Computed values

compound & symmetry & theory & result \\
\hline
Ca8In2Si & Immm, orthorhombic & r²SCAN & states at the Fermi level per eV per atom of its element (Ca 3d) 0.29; states at the Fermi level per eV per atom of its element (In 5s) 0.005; states at the Fermi level per eV per atom of its element (In 5p) 0.093; states at the Fermi level per eV per atom of its element (Si 3p) 0.079 \\
Sr2NiAuIn4 & Amm2, orthorhombic & r²SCAN & states at the Fermi level per eV per atom of its element (Sr 4d) 0.37; states at the Fermi level per eV per atom of its element (Ni 3d) 0.45; states at the Fermi level per eV per atom of its element (Au 5d) 0.065; states at the Fermi level per eV per atom of its element (In 5s) 0.060; states at the Fermi level per eV per atom of its element (In 5p) 0.41 \\
YMo2SiC & Cmcm, orthorhombic & r²SCAN & states at the Fermi level per eV per atom of its element (Y 4d) 0.30; states at the Fermi level per eV per atom of its element (Mo 4d) 0.73; states at the Fermi level per eV per atom of its element (Si 3p) 0.14; states at the Fermi level per eV per atom of its element (C 2p) 0.17 \\
Pd2MnAl & P4/mmm, tetragonal & r²SCAN & states at the Fermi level per eV per atom of its element (Pd 4d) 0.24; states at the Fermi level per eV per atom of its element (Mn 3d) 0.27; states at the Fermi level per eV per atom of its element (Al 3p) 0.44 \\
SrAg3Rh4O12 & Im-3 & r²SCAN & states at the Fermi level per eV per atom of its element (Ag 4d) 0.098; states at the Fermi level per eV per atom of its element (Sr 4d) 0.003; states at the Fermi level per eV per atom of its element (Rh 4d) 0.85; states at the Fermi level per eV per atom of its element (O 2p) 0.23 \\
PtGa3 & Cmcm & r²SCAN & states at the Fermi level per eV per atom of its element (Pt 5d) 0.13; states at the Fermi level per eV per atom of its element (Ga 4s) 0.056; states at the Fermi level per eV per atom of its element (Ga 4p) 0.20 \\
YRhCu4 & Cmmm & r²SCAN & states at the Fermi level per eV per atom of its element (Y 4d) 0.43; states at the Fermi level per eV per atom of its element (Rh 4d) 0.39; states at the Fermi level per eV per atom of its element (Cu 3d) 0.079 \\
NbRhPd2 & P4/mmm & r²SCAN & states at the Fermi level per eV per atom of its element (Nb 4d) 0.67; states at the Fermi level per eV per atom of its element (Rh 4d) 0.14; states at the Fermi level per eV per atom of its element (Pd 4d) 0.11 \\
CrTi3S8 & R-3m, rhombohedral & r2SCAN+rVV10 & states at the Fermi level per eV per atom of its element (Cr 3d) 0.62; states at the Fermi level per eV per atom of its element (Ti 3d) 0.12; states at the Fermi level per eV per atom of its element (S 3p) 0.34 \\
Ca2YZrAs4 & P2/m, monoclinic & r²SCAN & states at the Fermi level per eV per atom of its element (Ca 3d) 0.15; states at the Fermi level per eV per atom of its element (Y 4d) 0.15; states at the Fermi level per eV per atom of its element (Zr 4d) 0.16; states at the Fermi level per eV per atom of its element (As 4s) 0.003; states at the Fermi level per eV per atom of its element (As 4p) 0.48 \\
Hf2IrPd & C2/m, monoclinic & r²SCAN & states at the Fermi level per eV per atom of its element (Hf 5d) 0.76; states at the Fermi level per eV per atom of its element (Ir 5d) 0.40; states at the Fermi level per eV per atom of its element (Pd 4d) 0.13 \\
RhTe2 (rhodium ditelluride) & C2/m, monoclinic & r²SCAN & states at the Fermi level per eV per atom of its element (Rh 4d) 0.26; states at the Fermi level per eV per atom of its element (Te 5s) 0.026; states at the Fermi level per eV per atom of its element (Te 5p) 0.14 \\
MgPd6Sb2 & C2/m, monoclinic & r²SCAN & states at the Fermi level per eV per atom of its element (Pd 4d) 0.29; states at the Fermi level per eV per atom of its element (Sb 5s) 0.12; states at the Fermi level per eV per atom of its element (Sb 5p) 0.45 \\
TiNb2Sn & Ama2, orthorhombic & r²SCAN & states at the Fermi level per eV per atom of its element (Ti 3d) 1.49; states at the Fermi level per eV per atom of its element (Nb 4d) 1.40; states at the Fermi level per eV per atom of its element (Sn 5s) 0.030; states at the Fermi level per eV per atom of its element (Sn 5p) 0.30 \\
Ru3CuGa4 & Pmmm, orthorhombic & r²SCAN & states at the Fermi level per eV per atom of its element (Ru 4d) 0.42; states at the Fermi level per eV per atom of its element (Cu 3d) 0.043; states at the Fermi level per eV per atom of its element (Ga 4s) 0.010; states at the Fermi level per eV per atom of its element (Ga 4p) 0.096 \\
Ag3Mn2Br8 & C2/m, monoclinic & r2SCAN+U+rVV10 & states at the Fermi level per eV per atom of its element (Ag 4d) 0.66; states at the Fermi level per eV per atom of its element (Mn 3d) 0.077; states at the Fermi level per eV per atom of its element (Br 4p) 0.51 \\